Calculated properties

We ran r2SCAN+rVV10 on rescaled r2SCAN geometries on the bound Cl–vacancy pair, with the vacancy on the N site, in titanium aluminum nitride (Ti2AlN) (space group P6_3/mmc) (Cl next to 6 Ti) (remark: not checked against measurements) and found that its vacancy trapping energy of interstitial chlorine neglecting zero-point energy (positive when trapping is favorable) is 2.51 eV and its trapping energy of interstitial chlorine at the vacancy (positive if trapping is favourable, including r2SCAN zero-point energy) is 2.49 eV.
We ran PBEsol on rescaled r2SCAN geometries on Cl trapped at a vacancy of C in TiC (space group Fm-3m) (Cl next to 6 Ti and 12 C) (remark: not checked against measurements; the lowest interstitial has a host atom off its site, which may take a high barrier to reach) and found that its vacancy trapping energy of interstitial chlorine neglecting zero-point energy (positive when trapping is favorable) is 3.66 eV and its trapping energy of interstitial chlorine at the vacancy (positive if trapping is favourable, including r2SCAN zero-point energy) is 3.66 eV.
We ran DFT (r2SCAN) on the bound Cl–vacancy pair, with the vacancy on the Ta site, in tantalum carbide (Ta2C) (space group P-3m1) (Cl next to 3 Ta and 3 C) (remark: not checked against measurements; the lowest interstitial has a host atom off its site, which may take a high barrier to reach; in the undisturbed crystal it would dissolve less, bind to vacancies more strongly and perhaps move faster) and found that its vacancy trapping energy of interstitial chlorine neglecting zero-point energy (positive when trapping is favorable) is 5.97 eV and its E_b of interstitial Cl to the vacancy (with ZPE, E_b > 0 for attraction) is 5.99 eV.
When the bound Cl–vacancy pair, with the vacancy on the N site, in molybdenum nitride (MoN) (space group Pnma) (Cl next to 6 Mo and 7 N) is calculated with RPBE on rescaled r2SCAN geometries (remark: not checked against measurements; the small cell strains the interstitial, raising its energy), the vacancy trapping energy of interstitial chlorine neglecting zero-point energy (positive when trapping is favorable) is 3.62 eV and the trapping energy of interstitial chlorine at the vacancy (positive if trapping is favourable, including r2SCAN zero-point energy) is 3.62 eV.
We ran PBEsol on rescaled r2SCAN geometries on the bound Cl–vacancy pair, with the vacancy on the Ni site, in nickel silicide (Ni3Si) (space group Pm-3m) (Cl next to 4 Ni and 4 Si) (remark: not checked against measurements; the small cell strains the interstitial, raising its energy) and found that its vacancy trapping energy of interstitial chlorine neglecting zero-point energy (positive when trapping is favorable) is 4.27 eV and its trapping energy of interstitial chlorine at the vacancy (positive if trapping is favourable, including r2SCAN zero-point energy) is 4.29 eV.
When one chlorine atom captured by a single vacancy in Au (space group Fm-3m) (Cl next to 12 Au) is calculated with PBEsol on rescaled r2SCAN geometries (remark: not checked against measurements; the small cell strains the interstitial, raising its energy), the vacancy trapping energy of interstitial chlorine neglecting zero-point energy (positive when trapping is favorable) is 2.85 eV and the trapping energy of interstitial chlorine at the vacancy (positive if trapping is favourable, including r2SCAN zero-point energy) is 2.88 eV.
We ran r2SCAN+rVV10 on rescaled r2SCAN geometries on Cl trapped at a vacancy of C in W2C (space group P-31m) (the lowest of the inequivalent C sites, Cl next to 6 W and 7 C) (remark: not checked against measurements; includes the vacancy's move to another kind of site) and found that its vacancy trapping energy of interstitial chlorine neglecting zero-point energy (positive when trapping is favorable) is 0.95 eV and its trapping energy of interstitial chlorine at the vacancy (positive if trapping is favourable, including r2SCAN zero-point energy) is 0.95 eV.
When the bound Cl–vacancy pair, with the vacancy on the W site, in tungsten nitride (WN) (space group Pm-3m) (Cl next to 3 W and 7 N, host N displaced off the lattice sites) is calculated with DFT (r2SCAN) (remark: not checked against measurements; the lowest interstitial has a host atom off its site, which may take a high barrier to reach; in the undisturbed crystal it would dissolve less, bind to vacancies much more strongly and perhaps move faster), the vacancy trapping energy of interstitial chlorine neglecting zero-point energy (positive when trapping is favorable) is 4.04 eV and the E_b of interstitial Cl to the vacancy (with ZPE, E_b > 0 for attraction) is 4.04 eV.
We ran r2SCAN+rVV10 on rescaled r2SCAN geometries on the bound Cl–vacancy pair, with the vacancy on the Si site, in tungsten silicide (WSi2) (space group I4/mmm) (Cl next to 5 W and 5 Si) (remark: not checked against measurements) and found that its vacancy trapping energy of interstitial chlorine neglecting zero-point energy (positive when trapping is favorable) is 6.81 eV and its trapping energy of interstitial chlorine at the vacancy (positive if trapping is favourable, including r2SCAN zero-point energy) is 6.84 eV.